DFT results

Rh2Mg3 (P-3m1, #164); DFT (PBEsol); volume per atom: 17.6 Å3/atom
U2NiZnSn2 (P-6m2, #187); PET-OMat-S (machine-learned potential); volume per atom: 20.3 Å3/atom
TiCo2Al5 (P2/m, #10); DFT (r2SCAN); volume per atom: 13.7 Å3/atom
Al2SnGeSb2Te8 (Pm, #6); rev-vdW-DF2; volume per atom: 29.7 Å3/atom